Computed values

Task: estimate the TDDFT on the F centre (PBE0, in an embedded cluster) result for rorisite (CaClF) [P4/nmm].
Answer: mean F-center absorption energy (TDDFT) 3.02 eV, position of the lowest-energy component of the F-center band from time-dependent DFT 2.84 eV and energy splitting ΔE of the F center's optical absorption band in TDDFT 0.56 eV

Task: estimate the TDDFT on the F centre (PBE0, in an embedded cluster) result for Na3BrCl2 [P-3m1].
Answer: mean F-center absorption energy (TDDFT) 2.87 eV, position of the lowest-energy component of the F-center band from time-dependent DFT 2.61 eV and energy splitting ΔE of the F center's optical absorption band in TDDFT 0.39 eV

Task: estimate the TDDFT on the F centre (PBE0, in an embedded cluster) result for KLiS [No. 129].
Answer: mean F-center absorption energy (TDDFT) 2.80 eV, position of the lowest-energy component of the F-center band from time-dependent DFT 2.619 eV and energy splitting ΔE of the F center's optical absorption band in TDDFT 0.27 eV

Q: What does TDDFT on the F centre (PBE0, in an embedded cluster) give for sodalite-type Ca4Al6O13?
A: The mean F-center absorption energy (TDDFT) is 3.18 eV, the position of the lowest-energy component of the F-center band from time-dependent DFT is 3.178 eV and the energy splitting ΔE of the F center's optical absorption band in TDDFT is 0.00 eV.